Calculated properties

Formula & System & Theory & Remark & Average adsorption energy per O atom relative to H₂O(g) − H₂(g), negative if exothermic [eV] \\
\hline
atomic O adsorbed as a layer on the Al-terminated (100) face of RuAl & 9.8 at./nm² of O & BEEF-vdW on rescaled rev-vdW-DF2 geometries & the same calculation in rev-vdW-DF2 missed its lab check on pure metals; the layer reconstructs the surface, and other reconstructions may be lower & -1.06 \\
Pd(111) covered with a layer of atomic O & 15.1 at./nm² of O & r2SCAN+rVV10 on rescaled rev-vdW-DF2 geometries & the same calculation in rev-vdW-DF2 missed its lab check on pure metals; metastable, as a structure with a displaced host atom lies over 1 eV lower & 2.06 \\